Simulation summary

phosphosilicate glass with one P to eight Si (modelled as Si32P4O74), reaction P-O + CH3OH → P-OCH3 + H-O of one molecule with one P-O bond, at one 1.59 Å bond picked for a low transition state, with the attacked P bonded to 4 O, and the leaving O to 1 P and 1 Si at an angle of 136° to the bond, in the product by r²SCAN+rVV10 (remark: the glass is a bond-switching model) → partial charge of the attacked phosphorus from Bader analysis 3.76 e, Bader effective charge of the departing O atom -1.49 e, atoms-in-molecules (AIM) net charge of the molecule's oxygen -1.35 e, transferred-H Bader charge 0.67 e